Simulation summary

orthorhombic HfRhAl (Pnma), substitutional In on the Al site, sublattice concentration 1/8
functional: DFT-r2SCAN
lattice constant a: 6.335 Å
lattice constant b: 4.305 Å
lattice constant c: 7.523 Å
mean distance from the doped site to its 4 nearest neighbours: 2.681 Å
change in volume per atom: 1.552 %

rhombohedral CrZrCN (R3m), substitutional Hf on the Zr site, 25% Hf doping
functional: DFT-r2SCAN
remark: not the ground state
lattice constant a: 3.183 Å
lattice constant c: 14.84 Å
mean distance from the doped site to its 6 nearest neighbours: 2.247 Å
change in volume per atom: -0.469 %

tetragonal Ba2Ti2O5 (P4/mmm), substitutional Hf on the Ti site, sublattice concentration 1/8
functional: DFT-r2SCAN
lattice constant a: 3.997 Å
lattice constant c: 8.196 Å
mean distance from the doped site to its 5 nearest neighbours: 2.053 Å
change in volume per atom: 1.552 %

tetragonal MgCuIn4 (I4/mcm)
functional: DFT-r2SCAN
lattice constant a: 6.918 Å
lattice constant c: 11.12 Å

Cu2HgSnS4 (I-42m), Si substituting for S, 6.25% Si
functional: DFT-r2SCAN
lattice constant a: 5.568 Å
lattice constant c: 11.06 Å
change in volume per atom: 0.467 %

ZnCrPO5 (P-1), Cu substituting for Zn, 1 in 4
functional: DFT-HSE06
lattice constant a: 5.308 Å
lattice constant b: 5.364 Å
lattice constant c: 7.131 Å
mean distance from the doped site to its 3 nearest neighbours: 1.997 Å
change in volume per atom: -0.741 %

L12 TaCo3 (Pm-3m), Cr substituting for Co, 1 in 24
functional: DFT-PBEsol
lattice constant a: 3.598 Å
mean distance from the doped site to its 12 nearest neighbours: 2.561 Å
change in volume per atom: 0.761 %

triclinic Bi2Sb4Se4Te5 (P1), substitutional Pb on the Sb site (site 3 of 4), sublattice concentration 1/8
functional: r²SCAN+D3(BJ)
lattice constant a: 4.197 Å
lattice constant b: 10.38 Å
lattice constant c: 11.17 Å
mean distance from the doped site to its 6 nearest neighbours: 3.125 Å
change in volume per atom: -0.142 %

tetragonal Ag2Cu (P4/nmm)
functional: DFT-r2SCAN
lattice constant a: 2.872 Å
lattice constant c: 11.16 Å

TeSe2, substitutional P on the Se site in a sheet, sublattice concentration 1/24
functional: DFT-PBEsol
lattice constant a: 3.869 Å
lattice constant b: 5.144 Å
height between the outermost atoms: 2.110 Å
mean distance from the doped site to its 2 nearest neighbours: 2.432 Å
change in area per atom: -0.574 %

ScNbO4 (C2/m), Cd substituting for Sc, 1 in 6
functional: DFT-HSE06
lattice constant a: 13.02 Å
lattice constant b: 3.884 Å
lattice constant c: 6.882 Å
mean distance from the doped site to its 6 nearest neighbours: 2.294 Å
change in volume per atom: 1.884 %

tetragonal CdAg11Al20 (I-4m2)
functional: DFT-r2SCAN
lattice constant a: 8.099 Å
lattice constant c: 16.28 Å

orthorhombic V4O3F5 (Imm2)
functional: DFT-r2SCAN
lattice constant a: 6.066 Å
lattice constant b: 6.852 Å
lattice constant c: 6.461 Å

β-CaB2H8 (P42/m), substitutional Ba on the Ca site, sublattice concentration 1/4
functional: DFT-r2SCAN
lattice constant a: 6.789 Å
lattice constant c: 4.535 Å
mean distance from the doped site to its 20 nearest neighbours: 2.849 Å
change in volume per atom: 7.922 %

orthorhombic YRh2NiSi2 (Imma)
functional: DFT-r2SCAN
lattice constant a: 7.129 Å
lattice constant b: 9.068 Å
lattice constant c: 5.561 Å

monoclinic ordered Hf0.5Ti2.5VN2 (Pm), substitutional Mo on the vanadium site (site 1 of 2), 16.7% Mo doping
functional: DFT-r2SCAN
lattice constant a: 6.873 Å
lattice constant b: 3.028 Å
lattice constant c: 7.068 Å
mean distance from the doped site to its 3 nearest neighbours: 2.131 Å
change in volume per atom: 0.504 %

LaIr (P63/mmc)
functional: DFT-r2SCAN
lattice constant a: 4.480 Å
lattice constant c: 5.771 Å

triclinic Cd2ZnTe3 (P1), substitutional Cu on the Zn site (site 2 of 2), sublattice concentration 1/4
functional: DFT-r2SCAN
lattice constant a: 4.483 Å
lattice constant b: 7.832 Å
lattice constant c: 11.99 Å
mean distance from the doped site to its 4 nearest neighbours: 2.611 Å
change in volume per atom: -1.307 %

wolframite-type GaTaO4 (P2/c), Hf substituting for Ga, 25% Hf
functional: DFT-r2SCAN
lattice constant a: 4.654 Å
lattice constant b: 5.621 Å
lattice constant c: 5.045 Å
mean distance from the doped site to its 6 nearest neighbours: 2.070 Å
change in volume per atom: 3.766 %

triclinic CuV2F12 (P-1)
functional: r²SCAN+D3(BJ)
lattice constant a: 4.880 Å
lattice constant b: 5.154 Å
lattice constant c: 8.517 Å
density: 3.553 g/cm³
mean distance to the nearest neighbour: 1.787 Å
mean spacing of the layers: 8.219 Å

MnNi5Se8 (I-4m2), Cr substituting for Ni (6-fold site), 1 in 10
functional: DFT-PBEsol
lattice constant a: 7.016 Å
lattice constant c: 9.924 Å
mean distance from the doped site to its 6 nearest neighbours: 2.454 Å
change in volume per atom: 2.445 %

hexagonal MoN (P63/mmc), substitutional O on the N site, 25% O doping
functional: DFT-r2SCAN
lattice constant a: 2.831 Å
lattice constant c: 11.72 Å
mean distance from the doped site to its 6 nearest neighbours: 2.289 Å
change in volume per atom: 1.404 %

tetragonal MgY2AlN (P4/mmm), substitutional O on the N site, sublattice concentration 1/8
functional: DFT-r2SCAN
lattice constant a: 4.788 Å
lattice constant c: 4.302 Å
mean distance from the doped site to its 6 nearest neighbours: 2.345 Å
change in volume per atom: -0.193 %

monoclinic ordered PtS0.75Se1.25 (Pm)
functional: HSE06+D3
lattice constant a: 5.226 Å
lattice constant b: 3.639 Å
lattice constant c: 12.62 Å
density: 8.801 g/cm³
mean distance to the nearest neighbour: 2.424 Å
β of the conventional cell: 90.37 °